At the GGA-PBEsol level, VNi6In [P4/mmm] shows an electronic density of states near the Fermi level (within about 0.4 eV) of 0.663 states/eV per atom.

At the r2SCAN+D3(BJ) level, Ga-site C in β-GaTe (1 in 16) shows an electronic density of states near the Fermi level (within about 0.4 eV) of 0.086 states/eV per atom.

At the r²SCAN level, Se-site N (next to 3 Mg and 3 Sc) in ScMgSe$_{2}$ [P$\bar{3}$m1, No. 164] (1 in 18) shows an electronic density of states near the Fermi level (within about 0.4 eV) of 0.313 states/eV per atom.

According to r²SCAN, Mg substituting for Ti in Ti2NbTa2C5 [R-3m] (1 in 8) has an electronic density of states near the Fermi level (within about 0.4 eV) of 0.262 states/eV per atom.

According to r2SCAN+SOC, D022 Ga$_{3}$Hf has an electronic density of states near the Fermi level (within about 0.4 eV) of 0.253 states/eV per atom.

According to LAK, a neutral V-on-Ru antisite in TiV2Ru [F-43m] (32-atom cell) has an electronic density of states near the Fermi level (within about 0.4 eV) of 1.167 states/eV per atom.

According to r²SCAN, Ge-site Bi in TiCuGe [I4/mmm, No. 139] (1 in 18) has an electronic density of states near the Fermi level (within about 0.4 eV) of 0.390 states/eV per atom.

According to GGA-PBEsol, a neutral Pt-on-Ge antisite (site 3 of 3) in Ca2Pt3AlGe4 [P-4m2] (30-atom cell) has an electronic density of states near the Fermi level (within about 0.4 eV) of 0.441 states/eV per atom.